Computed values

K$_{2}$PtP$_{2}$ (space group Cmcm, no. 63) | GGA-PBE | volume per atom 25.5 Å³/atom
PdGa$_{2}$S$_{4}$ (space group P2$_{1}$/c, no. 14) | r2SCAN+rVV10 | net magnetic moment μ 0.00 μB per atom
Tb2PtAl6Si4 (space group R-3m) | GGA-PBE (remark: 4f moments left out) | net magnetic moment μ 0.00 μB per atom
FeIrO$_{4}$ (space group Cmmm, no. 65) | r²SCAN | D$_{calc}$ 8.24 g cm⁻³ | energy of cohesion 5.05 eV atom⁻¹ | DOS at E$_{F}$ 0.153 per eV per atom